{"compound": "titanium nitride", "space_group": "Fm-3m", "system": "ordered substitutional alloy with P occupying 1/8 of the N sites, neutral Ti8N7P cell of symmetry Fm-3m, in tension along [100], other stresses relaxed", "method": "DFT-r2SCAN", "separation of the titanium–nitrogen neighbours most extended by the load at 0% applied tensile strain [angstrom]": 2.018, "separation of the titanium–nitrogen neighbours most extended by the load at 1% applied tensile strain [angstrom]": 2.036, "separation of the titanium–nitrogen neighbours most extended by the load at 2.5% applied tensile strain [angstrom]": 2.063, "separation of the titanium–nitrogen neighbours most extended by the load at 5% applied tensile strain [angstrom]": 2.108, "separation of the titanium–nitrogen neighbours most extended by the load at 7.5% applied tensile strain [angstrom]": 2.152, "separation of the titanium–nitrogen neighbours most extended by the load at 10% applied tensile strain [angstrom]": 2.200}